Relaxed structures from a DFT study of Sn on Ga's site near the interface of amorphous Al2O3 on amorphous InGa3Zn2O8

They can include metastable forms and reference structures, such as a clean host or a free molecule. Learned potentials proposed many of the starting structures, and made any amorphous part.

A periodic cell (Al104Ga59In20O316SnZn40, charge +1), relaxed in HSE06:
540
Lattice="11 11 0 -11 11 0 0 0 25.3497" pbc="T T T"
Ga -2.635 3.932 0.219
O -3.132 9.353 0.22
O 7.866 9.368 0.216
Ga -2.63 14.934 0.218
O 0.271 9.898 0.272
O 0.275 20.904 0.275
In 2.528 3.895 0.392
In 2.528 14.907 0.403
O -5.39 7.197 0.711
O 5.624 7.2 0.713
Zn -3.464 11.291 0.683
Zn 7.533 11.308 0.689
Zn -7.412 11.674 0.66
Zn 3.58 11.7 0.661
Ga -1.417 9.075 0.925
Ga -5.455 16.239 0.915
Ga 5.539 16.242 0.945
Ga -1.418 20.085 0.92
Ga 3.428 7.331 0.958
Ga 3.441 18.342 0.98
O -2.058 5.488 1.144
O 3.69 5.466 1.101
O -2.046 16.487 1.136
O 3.684 16.474 1.121
In -0.029 6.186 1.219
O 1.509 7.712 1.161
O -5.203 14.173 1.186
O 5.787 14.189 1.197
In -0.02 17.192 1.224
O 1.513 18.721 1.171
O -2.016 2.859 1.596
O -2.024 13.852 1.595
O 0.347 0.998 1.736
Zn -0.068 2.884 1.654
O -7.72 10.127 1.749
O 3.276 10.139 1.73
O 0.342 11.993 1.726
O -8.025 13.303 1.657
O 2.965 13.315 1.671
Zn -0.073 13.881 1.652
Zn -9.563 9.696 1.884
Zn 1.441 9.69 1.874
O -2.017 10.529 2.144
O 8.986 10.543 2.137
O -4.716 11.329 2.178
O 6.291 11.361 2.188
O 0.743 4.489 2.334
O -1.117 7.79 2.331
O 0.743 15.484 2.333
O -1.118 18.797 2.319
Ga -4.942 13.074 2.591
Ga 6.051 13.103 2.613
O 3.932 7.831 2.712
O -4.996 16.503 2.747
O -5.01 5.517 2.781
Zn -2.693 6.411 2.771
O -7.068 7.826 2.754
Zn -2.683 17.41 2.762
O -3.748 7.997 3.112
O 7.26 8.006 3.077
Ga -0.701 11.374 3.119
Ga 10.29 11.392 3.132
Ga 5.622 7.288 3.23
Zn -2.311 3.68 3.273
Ga -5.386 7.292 3.314
Zn -2.333 14.656 3.273
Ga 3.855 9.903 3.432
Ga -8.166 13.005 3.434
Ga -7.147 9.878 3.458
In -3.708 10.003 3.472
In 7.302 10.01 3.459
Ga 2.825 13.029 3.453
O 0.385 9.835 3.588
O 0.375 20.846 3.59
O -6.335 13.521 3.835
Zn -6.213 15.547 3.844
O 0.974 6.737 3.9
O -3.717 13.4 3.94
O 4.655 13.549 3.855
O 7.284 13.459 3.939
Zn 4.78 15.584 3.907
O 0.96 17.74 3.884
Ga -0.274 8.078 3.961
Ga -0.283 19.085 3.952
Ga 1.278 4.831 4.062
O -8.129 11.357 4.144
O 2.869 11.369 4.135
Ga 1.262 15.832 4.065
O -0.988 1.846 4.285
O -2.297 5.24 4.312
Zn 2.839 7.138 4.257
O -0.984 12.809 4.282
O -2.294 16.224 4.292
Zn 2.812 18.141 4.3
O -5.578 9.76 4.395
O 5.427 9.792 4.363
O 1.774 2.956 4.549
O 3.132 5.202 4.628
O 1.755 13.962 4.574
O 3.105 16.211 4.665
O 8.629 10.687 4.946
O -8.043 8.921 5.026
O 2.974 8.921 4.988
O -2.373 10.642 4.967
O -5.868 7.217 5.144
O 5.147 7.233 5.069
Zn -9.405 10.338 5.116
Zn 1.611 10.325 5.107
Ga -2.669 12.49 5.216
Ga 8.31 12.531 5.207
Ga -5.479 13.431 5.526
Ga 5.477 13.462 5.559
O -5.055 15.236 5.572
O 5.906 15.266 5.626
O -0.959 19.024 5.627
O -0.921 8.025 5.653
O 0.56 4.698 5.816
Zn -0.277 13.913 5.838
O 0.527 15.71 5.808
Zn -0.303 2.929 5.87
Ga 4.644 8.864 5.904
Ga -6.388 8.845 5.967
O -4.325 12.148 6.141
O 6.651 12.178 6.117
In -3.187 4.975 6.212
In -3.154 15.953 6.197
Zn 4.873 5.832 6.289
Zn 4.818 16.87 6.426
O -2.237 2.856 6.51
In 2.473 3.808 6.458
O -2.219 13.841 6.49
In 2.447 14.887 6.505
Zn -0.234 6.325 6.587
Zn -0.244 17.344 6.582
In -1.877 9.549 6.72
In 9.159 9.6 6.694
O 0.649 10.294 6.731
O -6.914 13.415 6.709
O 4.04 13.444 6.734
O 0.573 21.291 6.704
O -6.437 10.426 7.003
O 4.567 10.438 6.964
O 7.127 9.192 7.197
O -3.883 9.152 7.268
O 0.976 2.478 7.45
Ga -4.667 10.797 7.39
Ga 6.332 10.831 7.363
O -1.797 5.714 7.466
O 1.325 7.063 7.527
O 0.964 13.504 7.453
O -1.793 16.713 7.473
O 1.338 18.058 7.483
O 3.701 5.044 7.637
O -4.664 17.014 7.58
O -4.679 6.005 7.665
O 4.279 8.047 7.699
Zn 1.527 11.657 7.727
O 3.636 16.087 7.741
O -6.766 8.033 7.785
Ga 0.882 8.771 7.828
Zn -9.515 11.594 7.787
Ga 0.865 19.745 7.787
O -2.124 11.248 8.092
O 8.86 11.262 8.105
Ga -6.542 12.887 8.422
Ga 4.441 12.915 8.439
Zn 2.982 6.7 8.456
O -0.862 8.873 8.508
In -2.946 13.195 8.472
In 8.05 13.226 8.506
O -0.88 19.832 8.469
Ga 3.897 9.768 8.625
In 6.245 7.833 8.679
Ga -7.122 9.761 8.671
O -4.865 12.142 8.712
O 6.123 12.159 8.7
Zn 2.88 17.691 8.709
In -4.808 7.803 8.802
Ga -5.553 15.793 8.819
O -8.95 9.516 8.91
O -7.846 11.727 8.882
O 3.154 11.704 8.852
O 2.113 9.417 8.982
O -3.882 14.977 8.983
Ga 5.45 15.82 8.952
O -3.87 3.993 9.08
Ga 0.374 2.758 9.212
Ga 0.369 13.737 9.226
Zn -2.206 16.112 9.234
Zn -2.211 5.165 9.251
O -1.354 14.21 9.544
O -1.337 3.24 9.555
O 5.495 9.67 9.612
O -6.522 14.289 9.616
O 0.261 0.881 9.694
O -5.51 9.674 9.65
O 0.277 11.864 9.697
O 4.477 14.284 9.652
O 4.84 6.274 9.824
Ga -1.39 10.941 9.802
Ga 9.591 10.961 9.815
O 1.61 3.965 9.874
O 1.597 14.943 9.877
Ga -1.503 18.904 9.914
O -6.126 6.286 9.975
O -3.166 7.239 9.965
Ga -1.468 7.915 9.954
O -3.226 18.298 9.951
O -0.804 6.268 10.328
Zn 1.959 11.028 10.338
Zn -9.069 11.03 10.363
O -0.946 17.235 10.392
Zn -4.699 11.236 10.577
Zn 6.289 11.242 10.561
O -2.772 12.009 10.572
O 8.22 12.038 10.578
O 2.121 17.888 10.651
Ga 3.078 3.272 10.799
Ga 3.08 14.337 10.845
O 2.307 6.908 10.908
O -1.207 9.48 11.021
O -1.234 20.474 10.989
In 0.719 16.388 11.215
In 0.753 5.384 11.261
O -8.02 9.78 11.344
O 3.002 9.823 11.392
O -8.566 12.711 11.516
O 2.445 12.731 11.526
In -1.83 2.621 11.698
Sn 4.218 6.441 11.691
In -1.85 13.597 11.695
Zn -3.173 17.324 11.735
Zn -3.207 6.318 11.775
Ga 4.409 17.364 11.768
Ga 2.187 19.269 11.908
O -0.016 3.57 12.109
O 3.532 4.572 12.071
Ga 2.144 8.425 12.092
O -5.681 12.016 12.076
O 5.339 12.032 12.075
O -0.038 14.544 12.087
O -2.84 15.462 12.132
O 3.572 15.649 12.053
O -2.799 4.473 12.156
O -4.955 6.938 12.415
O 6.009 6.979 12.35
Zn -7.307 11.111 12.549
Zn 3.684 11.206 12.564
O -0.697 1.066 12.82
Ga 1.083 1.512 12.822
O -0.713 12.044 12.83
Ga 1.065 12.512 12.808
Ga -1.166 20.09 12.844
Ga -1.195 9.131 12.887
O -2.533 7.863 12.973
O 3.477 18.459 12.998
O -2.552 18.848 12.957
O 0.606 19.31 12.982
O 0.574 8.336 13.075
O 3.462 7.594 13.159
O 0.68 16.635 13.307
O 0.702 5.655 13.353
Ga -4.809 12.849 13.425
Ga 6.207 12.861 13.428
O -9.015 11.037 13.529
O 1.972 11.034 13.54
Ga -4.286 8.253 13.563
Ga 6.71 8.261 13.564
O -2.968 13.112 13.618
O 8.048 13.107 13.623
O -5.01 14.664 13.681
O 6.012 14.669 13.703
Al -3.161 4.102 13.847
O -4.45 10.048 13.806
O 6.546 10.047 13.808
Zn -6.88 15.091 13.83
Al -3.177 15.093 13.829
Zn 4.136 15.138 13.79
Al 0.166 4.064 13.886
Al 0.151 15.057 13.858
O 1.391 2.783 14.05
O 1.366 13.776 14.045
Al 0.722 18.059 14.278
Al 0.701 7.061 14.358
O 9.705 10.018 14.427
O -1.302 10.034 14.478
O -1.463 4.028 14.612
Ga 9.446 11.943 14.578
Ga -1.557 11.951 14.598
O -1.475 15.037 14.598
O -3.496 5.616 14.81
Al -7.249 7.502 14.838
O -3.508 16.616 14.785
O 4.201 5.714 15.036
Al 3.746 7.535 14.99
O 4.212 16.709 15.032
O -5.225 7.617 15.113
O 5.787 7.614 15.118
O -7.599 9.301 15.112
O -5.478 12.367 15.136
O 5.526 12.367 15.135
O 3.408 9.346 15.182
Al -8.96 10.47 15.17
Al 2.039 10.49 15.192
Al -4.52 10.847 15.346
Al 6.48 10.848 15.346
O 2.102 17.82 15.289
O -0.662 18.285 15.307
O 2.087 6.823 15.362
O -0.678 7.288 15.384
O 3.321 3.431 15.545
O 3.317 14.438 15.522
Al -5.114 5.794 15.642
Al -5.115 16.79 15.638
Al -2.215 17.491 15.722
Al 1.498 2.507 15.831
Al -2.244 6.509 15.781
Al 1.499 13.525 15.826
O -0.436 1.912 15.874
O 0.847 4.295 15.863
Al 2.542 5.127 15.882
O -2.932 11.397 15.925
O 8.081 11.378 15.917
O -0.444 12.923 15.88
O 0.842 15.303 15.858
Al 2.546 16.139 15.864
Al -1.021 19.995 15.927
Al -1.035 9.01 15.987
O 0.697 20.658 16.041
O -2.723 8.239 16.116
O 0.702 9.668 16.058
O -8.674 11.957 16.06
O 2.324 11.976 16.074
O -2.695 19.215 16.099
Al -6.175 13.697 16.198
Al 4.818 13.707 16.185
Al -1.155 3.564 16.391
Al -1.153 14.577 16.385
O -5.238 9.806 16.544
O -5.144 15.13 16.49
O 5.851 15.134 16.501
O 5.784 9.799 16.554
Al -4.389 8.221 16.764
Al 6.648 8.217 16.759
Al -6.9 9.352 16.761
Al 4.118 9.393 16.824
O -1.963 16.196 16.93
O -2.845 2.874 16.97
O -1.961 5.181 16.952
O -6.896 7.639 17.027
O 4.07 7.655 17.01
O -2.846 13.886 16.97
O -4.248 6.379 17.182
O -4.267 17.377 17.186
Al -3.627 4.42 17.378
Al -3.624 15.434 17.372
Al -2.964 12.227 17.492
Al 8.044 12.211 17.486
O 2.642 5.295 17.623
O -8.063 10.198 17.646
O 2.64 16.306 17.609
O 2.935 10.225 17.69
O -6.614 12.946 17.685
O 4.389 12.953 17.679
O 1.626 2.579 17.773
Al 1.191 9.643 17.791
O 1.621 13.593 17.779
Al 1.188 20.627 17.779
Al -8.241 12.027 17.925
Al 2.756 12.055 17.936
O -0.741 9.138 18.107
O -0.722 20.129 18.122
O -0.586 3.484 18.198
Al 2.904 6.972 18.151
O 1.465 7.975 18.247
O -0.596 14.494 18.196
Al 2.928 17.975 18.154
O 1.477 18.963 18.238
O -4.384 11.623 18.345
O 6.622 11.62 18.345
Al 1.269 4.338 18.365
Al 1.273 15.352 18.358
Al 0.015 1.817 18.537
O -4.086 8.533 18.49
O 6.928 8.532 18.488
O -1.554 11.845 18.485
O 9.458 11.833 18.477
Al 0.004 12.831 18.541
O 0.21 5.743 18.604
O -10.018 11.227 18.582
O 0.966 11.238 18.589
O 0.207 16.746 18.599
Al -3.668 6.835 18.948
Al -3.664 17.832 18.95
Al -1.45 5.072 18.955
Al -0.173 7.449 18.965
Al -1.447 16.076 18.96
Al -0.166 18.451 18.966
O -3.408 4.789 19.095
O -1.921 6.876 19.079
O -3.406 15.795 19.092
O -1.919 17.875 19.09
Al -5.782 12.553 19.228
Al 5.224 12.558 19.223
Al -1.452 10.28 19.343
Al 9.559 10.272 19.344
Al -4.541 10.062 19.409
Al 6.465 10.059 19.417
O -6.208 9.366 19.634
O 4.786 9.37 19.607
O -7.525 11.936 19.679
O 3.476 11.958 19.684
O 3.545 6.801 19.764
O 3.547 17.799 19.776
O 1.975 4.253 20.078
O -4.957 6.44 20.102
O 6.041 6.444 20.102
O -4.952 13.914 20.138
O 6.053 13.91 20.141
O 1.972 15.262 20.077
O 0.569 1.914 20.246
O -2.942 10.103 20.219
O 8.066 10.113 20.22
O 0.56 12.922 20.252
Al -9.919 11.167 20.475
Al 1.072 11.173 20.478
Al -4.774 15.702 20.532
Al 6.228 15.699 20.535
Al -6.01 7.842 20.62
Al 4.986 7.848 20.604
O -8.82 9.747 20.592
O 2.181 9.756 20.59
O -5.201 11.466 20.632
O 5.793 11.461 20.629
O -1.131 4.712 20.677
O 0.263 7.509 20.682
Al -7.145 10.466 20.678
Al 3.86 10.479 20.669
O -1.128 15.71 20.68
O 0.27 18.505 20.684
Al 3.031 5.506 20.823
O -0.472 10.343 20.771
Al 3.031 16.506 20.831
O -0.465 21.345 20.774
Al 1.397 14.046 21.25
Al 1.399 3.039 21.251
O 4.454 4.607 21.396
O 4.453 15.6 21.396
Al 0.129 5.835 21.533
Al 1.808 8.163 21.526
O 6.335 8.646 21.535
Al -4.335 12.818 21.482
Al 6.663 12.812 21.487
Al 0.133 16.834 21.537
Al 1.81 19.158 21.532
O -4.662 8.624 21.564
O 1.886 6.267 21.918
O -7.321 8.213 21.873
O 3.681 8.212 21.861
Al -3.297 9.586 21.879
Al 7.705 9.596 21.878
O 1.888 17.264 21.929
O -3.732 4.882 22.035
O -2.661 13.354 21.97
O 8.338 13.357 21.971
O -3.73 15.884 22.031
Al -2.046 4.222 22.143
Al -2.044 15.22 22.144
O -9.903 11.421 22.269
O 1.09 11.417 22.27
O -8.227 13.454 22.259
O 2.768 13.455 22.258
O 0.503 3.994 22.391
O 0.504 14.999 22.394
O -7.003 10.933 22.479
O 3.995 10.936 22.478
Al -0.289 10.188 22.585
Al -0.284 21.193 22.586
O -1.815 9.063 22.709
Al -6.777 14.386 22.657
Al 4.219 14.385 22.66
O -1.815 20.071 22.709
O -1.132 6.037 22.769
O -3.802 11.11 22.838
O 7.195 11.121 22.835
O -5.29 13.449 22.843
O 5.705 13.448 22.846
O -1.132 17.041 22.769
O 0.9 8.84 23.03
Al -8.432 11.826 23.039
Al 2.563 11.827 23.037
O 0.902 19.843 23.034
Al -4.352 5.775 23.44
O -5.917 6.411 23.422
O 5.091 6.42 23.427
Al -4.344 16.782 23.434
Al -1.675 7.481 23.538
Al -6.71 7.928 23.473
Al 4.292 7.935 23.463
Al -5.534 10.814 23.502
Al 5.462 10.827 23.506
Al -2.471 12.37 23.457
Al 8.532 12.381 23.461
Al -1.668 18.488 23.537
O -1.678 3.769 23.938
O -0.974 11.48 23.867
O 10.029 11.488 23.869
O -1.679 14.772 23.936
O -3.346 7.119 24.021
O -3.342 18.13 24.013
Al 0.086 3.972 24.062
O -5.529 9.153 24.122
O 5.473 9.159 24.112
Al 0.086 14.974 24.064
O -6.882 14.486 24.415
O 4.11 14.487 24.418
O -8.034 8.042 24.632
O 2.963 8.04 24.618
O -8.851 11.554 24.69
O 2.145 11.557 24.687
O -4.306 4.596 24.828
Al 1.124 8.4 24.768
Al -5.232 13.58 24.761
Al 5.765 13.595 24.767
O -4.298 15.599 24.821
Al 1.13 19.405 24.775
O -5.827 11.856 24.893
O 5.173 11.865 24.9
O -3.417 12.904 24.861
O 7.582 12.916 24.864
O 0.972 5.153 25.003
O -0.661 7.708 24.98
Al -4.35 8.195 25.047
Al 6.654 8.203 25.042
O 0.972 16.155 25.005
O -0.657 18.715 24.98
O 0.566 2.6 25.064
O 0.557 13.599 25.063
Al 0.441 0.758 25.218
Al 0.437 11.757 25.212
